Computed values

MnPd2In in Fm-3m, at 2.5 GPa by GGA-PBEsol => volume 15.4 Å³/atom
ordered Cs0.5Li0.5S in Imm2, No. 44 by HSE => volume 37.8 Å³/atom
titanium rhenium silicide (TiReSi) in P-62m, No. 189 by DFT-LDA => volume 13.9 Å³/atom
Hf2TiCN2 in I4/mmm, No. 139 by GGA-PBEsol => volume 11.0 Å³/atom
Ag2CdSiSeTe3 in Cm, No. 8, biaxially strained by -3.6% in the (100) plane by r²SCAN => volume 28.8 Å³/atom
MoCu3 intermetallic in P6_3/mmc, No. 194 by GGA-PBEsol => volume 12.5 Å³/atom
Mn3HgS3Te in Pmm2 by r²SCAN (remark: not the ground state) => volume 25.3 Å³/atom
InGaZnO4 in R3m, -4.5% uniaxial strain along [11-20] by GGA-PBEsol => volume 11.5 Å³/atom